PBEsol gives K3Cu3As2 (R-3m, #166) an energy of formation of -0.3 eV/atom.
HSE06 gives YAlB (Cmcm, #63) a volume of 18 Å³/atom.
BLYP predicts that Ta2PtPd (Cmmm, #65) (biaxial ε_∥ = +1.5%, (001) plane) has a lowest optical phonon at the zone centre (negative if imaginary) of 45.95 cm⁻¹.
HSE12s predicts that LuPdCuSn (F-43m) (remark: without LO-TO splitting) has a top optical phonon of 141 cm-1.
HSE06 predicts that CaPbHf2O6 (Imm2, #44) has a calculated band gap of 4.5 eV.
vdW-DF2 predicts that VTiCN (R3m, #160) (P = 7.5 GPa) has a lowest optical phonon at the zone centre (negative if imaginary) of 172.3 cm⁻¹.
PET-MAD-S 1.6 (machine-learned potential) predicts that LiCa2AgF6 (R3, #146) has an energy of formation of -3.3 eV/atom.
WC predicts that TaNi (P4/nmm) has a density of states within about 0.2 eV of the Fermi level of 0.549 states/eV per atom and a mean Fermi velocity of 4.317 10⁵ m/s.
PBEsol predicts that Mn2Pb (P63/mmc) has an energy of formation of 0.6 eV/atom.
r2SCAN+D3(BJ) predicts that AgCuCdSiSe4 (I-4, #82) (ε_[110] = +3.6%, uniaxial) has an energy relative to the unstrained cell of 5.263 meV/atom and a uniaxial stress, positive in tension of 2.012 GPa.
HSE06 predicts that In3Al2As3Sb2 (R3m, #160) has a volume of 29 Å³/atom.
r²SCAN predicts that VRh (Cmmm, #65) (biaxial ε_∥ = +3%, (100) plane) has a lowest optical phonon at the zone centre (negative if imaginary) of 129.4 cm⁻¹.
r²SCAN predicts that Li2GeSe3 (Cc, #9) has a density of 3.766 g/cm³, a mean distance to the nearest neighbour of 2.395 Å, a lattice constant a of 6.923 Å, a lattice constant b of 12.55 Å, a lattice constant c of 6.779 Å and a β of the conventional cell of 104.5 °.
WC gives beta-molybdenum digermanide a density of states within about 0.2 eV of the Fermi level of 0.263 states/eV per atom and a mean Fermi velocity of 3.912 10⁵ m/s.
optPBE-vdW predicts that In2Al2PAs3 (Fmm2, #42) has a calculated band gap of 0.6 eV.
PBEsol predicts that RbCuS (I4/mmm, #139) has a mean electronic relative permittivity of 3.548, a long-wavelength refractive index (mean over directions) of 1.883 and a birefringence (extraordinary less ordinary index) of -0.239.
PET-OMat-S (machine-learned potential) predicts that K2CsI2Br (Immm) has an energy of formation of -1.7 eV/atom.
rVV10 gives CuNCO (Cmcm, #63) a mean electron mass of 0.59 m_e.
PBEsol+SOC predicts that Fr2MoAuI6 (Fm-3m, #225) has a calculated band gap of 0.0 eV.
AM05 predicts that SrMg2N2 (P-3m1) (+0.75% uniaxial strain along [1-100]) has a calculated band gap of 1.8 eV.
LDA predicts that LaY2Ga (P4/mmm, #123) has a calculated band gap of 0.0 eV.
HSE06 gives YNi3Ag2 (P6/mmm) a lowest optical phonon at the zone centre (negative if imaginary) of -70.10 cm⁻¹.
AM05 gives FeIr3 (P4/mmm, #123) (under biaxial strain of +3.6% in the (110) plane, other dimensions fixed) a density of states within about 0.4 eV of the Fermi level of 1.158 states/eV per atom and a largest spin moment on one atom of 2.673 μB.
HSE06 gives Nb2Mo4IrPt (Pm, #6) a density of states within about 0.2 eV of the Fermi level of 0.760 states/eV per atom.